DFT results

KSb2 (space group C2/m), (010) surface, 6.3 Å film by PBE+D3(BJ) => ionisation energy 2.48 eV
As₅Ga₃In₂ (space group #1), neutral As interstitial, cell size N_atoms = 30 by PBE (remark: doubtful: the moment doesn't fit the electron count, so bands are partly filled on this k-mesh) => net magnetic moment of the simulation cell (spin only) 0.778 μ_B, maximum local spin moment 0.345 μ_B
HfZr (space group #166), (10-10)-oriented surface, 5.5 Å slab by PBE => mean nearest-neighbour (NN) spacing 2.982 Å, slab thickness between the outermost nuclei 4.142 Å, shortest interatomic contact 2.955 Å
BrCs₄P (space group #166), neutral vacant Cs site (next to 1 Br, 6 Cs and 3 P), cell size N_atoms = 24 by SCAN => electronic density of states near the Fermi level (within about 0.4 eV) 0.337 states/eV per atom
TiSi2-type Ge₂Ti, (001)-oriented surface, 10.9 Å slab by PBEsol => electronic density of states near the Fermi level (within about 0.2 eV) 0.714 states/eV per atom
AlBSb2 (space group R3m), (11-20) surface, 6.0 Å film by PBEsol => surface energy σ 0.44 J m⁻²
Al₂NiRh (space group #123), (110)-oriented surface, 8.3 Å slab by MACE-MPA-0 (machine-learned potential) => surface energy σ 1.62 J m⁻²
CaNi₂Si₂ (space group #139), (100)-oriented surface, 3.9 Å slab by PBEsol => mean nearest-neighbour (NN) spacing 2.354 Å, slab thickness between the outermost nuclei 2.267 Å, shortest interatomic contact 2.249 Å
Zn3InAlO6 (space group R3m), neutral O interstitial, 33-atom cell, from the pure elements by PBEsol+D3(BJ) (remark: doubtful: it includes the strain energy of another functional's geometry) => defect formation energy 1.51 eV
Al₈SSe₃Te₄, ultrathin sheet by GLLB-SC => hole conductivity effective mass (directional harmonic mean) 0.246 mₑ
CGeSi₂ (space group #186), neutral vacant Si site (3-fold site), cell size N_atoms = 32 by PBEsol (remark: doubtful) => electronic density of states near the Fermi level (within about 0.4 eV) 0.195 states/eV per atom
KNaMg2As2 (space group P4mm), neutral Na-on-Mg antisite, 24-atom cell, from the pure elements by PBEsol => defect formation energy 1.51 eV